DFT results

At the DD-RSH-CAM level, BaV2PdO8 (P-3) (+2% biaxial strain in the (11-20) plane) shows a calculated VBM–CBM gap of 4.44 eV.

According to HSE06, Mg3ZnSeTe3 (Cm, No. 8) (under biaxial strain of +0.75% in the (100) plane) has a longest Se–X distance (X = first-shell neighbor) of 2.652 Å and an ε_⊥ (normal to the (100) plane) of -0.541 %.

According to PBEsol+D3(BJ), BaRaCaWO6 (F-43m) has a total (electronic + ionic) dielectric constant of 31.2.

According to WC, Nb5Mo3 (P4/mmm) has an E_form of -0.11 eV atom⁻¹.

At the PET-MAD-S 1.6 (machine-learned potential) level, In6P3As2Sb (P3m1, No. 156) shows a G_VRH of 26.17 GPa, a Young's modulus E in the Hill approximation of 68.20 GPa, a single-crystal elastic constant C11 of 93.66 GPa, a single-crystal elastic constant C12 of 42.53 GPa, a single-crystal elastic constant C13 of 33.15 GPa and a single-crystal elastic constant C33 of 114.4 GPa.

According to LDA, InAlAsSb (Pmm2) (+2.4% uniaxial strain along [010], other dimensions held) has a calculated VBM–CBM gap of 0.00 eV.

At the PBEsol level, Al5P4As (I-4m2, No. 119) (P = 3 GPa) shows a lowest optical phonon frequency at Γ (imaginary shown as negative) of 80.90 cm⁻¹, an isotropic average of the lattice thermal conductivity tensor at 300 K of 38.13 W/mK, a κ_L (⊥ c, 300 K) of 44.09 W/mK and an average lattice thermal conductivity of the isotopically pure crystal at 300 K of 38.13 W/mK.

According to r2SCAN+SOC, BaCu2 (P6/mmm, No. 191) (same cell size and shape as BaAu2) has a DOS near E_F (about ±0.2 eV) of 0.378 states/eV per atom and a Fermi velocity averaged over the Fermi surface of 5.531 10⁵ m/s.

According to PBEsol, Cu4Zn2Si2Se5S3 (P1, No. 1) has a calculated VBM–CBM gap of 0.83 eV.

At the r2SCAN+D3(BJ)-ATM level, Ta5Mo2 (R-3m, No. 166) shows a DOS near E_F (about ±0.2 eV) of 0.932 states/eV per atom.

At the r2SCAN level, SrGa4O7 (C2/c, No. 15) shows a calculated minimum direct band gap of 3.211 eV.

According to PET-MAD-S 1.6 (machine-learned potential), RhLiCu4 (F-43m, No. 216) has a B_0 of 129 GPa.

According to PET-OMAD-S (machine-learned potential), Al4NP2As (Amm2, No. 38) has a volume of 18.0 Å³/atom.

At the r2SCAN+SOC level, HfZrPtSe6 (Cm, No. 8) shows a hole effective mass (harmonic mean over directions) of 0.421 m_0.

At the r2SCAN level, stannite-type Ag2ZnSnS4 shows a volume of 22.9 Å³/atom.

According to HSE06, Ga4C3 (R-3m, No. 166) has a calculated minimum direct band gap of 2.133 eV.